{"formula": "Co₂O(PO₄)", "sg": "I4₁/amd", "xc": "r2SCAN+U", "volume [Å³ per atom]": 10.8}
{"formula": "Fe₂SiN₃", "sg": "Cmc2₁", "xc": "DFT-r2SCAN", "volume [Å³ per atom]": 10.6}
{"formula": "SrBi2Te4", "sg": "R-3m", "xc": "r2SCAN+rVV10", "volume [Å³ per atom]": 36.3}
{"formula": "Na₂CdCl₄", "sg": "I-42d", "xc": "r2SCAN+rVV10", "volume [Å³ per atom]": 24.4}
{"formula": "SrPd₂Tl₂", "sg": "I4/mmm", "xc": "DFT-r2SCAN", "volume [Å³ per atom]": 25.2}
{"formula": "AuCOCl", "sg": "Cmcm", "xc": "r2SCAN+rVV10", "volume [Å³ per atom]": 20.3}
{"formula": "PtRh₂O₄", "sg": "P4₂/mmc", "xc": "DFT-r2SCAN", "volume [Å³ per atom]": 12.2}
{"formula": "Na₂MnH₂O", "sg": "P2₁/c", "xc": "DFT-r2SCAN", "volume [Å³ per atom]": 12.0}
{"formula": "CsBaBr₂Cl", "sg": "Pnma", "xc": "DFT-PBE", "volume [Å³ per atom]": 42.0}
{"formula": "Ce₂Co₃Ni", "sg": "R-3m", "xc": "DFT-PBE", "volume [Å³ per atom]": 14.9}
{"formula": "RbTlSe₂", "sg": "I4/mcm", "xc": "DFT-r2SCAN", "volume [Å³ per atom]": 31.8}
{"formula": "MnCrCl₄", "sg": "P2₁2₁2", "xc": "r2SCAN+U", "volume [Å³ per atom]": 22.8}
{"formula": "RbFeIBr₂", "sg": "Cm", "xc": "DFT-r2SCAN", "volume [Å³ per atom]": 41.9}
{"formula": "RaSrI₄", "sg": "Pmn2₁", "xc": "HSEsol", "volume [Å³ per atom]": 41.3}
{"formula": "SrCaFe₂O₄", "sg": "I-42m", "xc": "r2SCAN+U+rVV10", "volume [Å³ per atom]": 13.2}
{"formula": "Pb₂HgO₂Cl₂", "sg": "C2/m", "xc": "r2SCAN+rVV10", "volume [Å³ per atom]": 21.5}
{"formula": "MgPtO₃", "sg": "Fddd", "xc": "r2SCAN+U", "volume [Å³ per atom]": 11.2}
{"formula": "RbBaAlF6", "sg": "P3m1", "xc": "r2SCAN+rVV10", "volume [Å³ per atom]": 13.8}
{"formula": "BaRhBi", "sg": "P6₃/mmc", "xc": "DFT-PBE", "volume [Å³ per atom]": 31.3}
{"formula": "La2MnCrO6", "sg": "C2/m", "xc": "r2SCAN+U", "volume [Å³ per atom]": 12.0}
{"formula": "IrPS", "sg": "Pmn21", "xc": "DFT-r2SCAN", "volume [Å³ per atom]": 15.6}
{"formula": "Y₂MgN", "sg": "P6₃/mmc", "xc": "DFT-r2SCAN", "volume [Å³ per atom]": 22.1}
{"formula": "Si₂AsH₇", "sg": "Cmc2₁", "xc": "r2SCAN+D4", "volume [Å³ per atom]": 14.5}
{"formula": "TiVSe₂", "sg": "P-3m1", "xc": "DFT-r2SCAN", "volume [Å³ per atom]": 18.6}
{"formula": "CrO", "sg": "R-3m", "xc": "r2SCAN+U", "volume [Å³ per atom]": 11.5}
{"formula": "Rb₂CaMgF₆", "sg": "Fm-3m", "xc": "DFT-PBE", "volume [Å³ per atom]": 16.0}
{"formula": "Mn₂Co₄GaP", "sg": "P4/mmm", "xc": "DFT-r2SCAN", "volume [Å³ per atom]": 11.1}
{"formula": "Sr₂AlNbO₆", "sg": "Fm-3m", "xc": "DFT-HSE06", "volume [Å³ per atom]": 11.7}
{"formula": "Ba2ZrTeO6", "sg": "R-3", "xc": "DFT-r2SCAN", "volume [Å³ per atom]": 15.4}
{"formula": "Rb₂AuSb", "sg": "Cmcm", "xc": "HSEsol", "volume [Å³ per atom]": 36.6}
{"formula": "Cs₂InH₃", "sg": "P6₃mc", "xc": "DFT-r2SCAN", "volume [Å³ per atom]": 28.9}
{"formula": "PbEu3S4", "sg": "Cmmm", "xc": "r2SCAN+rVV10", "volume [Å³ per atom]": 25.5}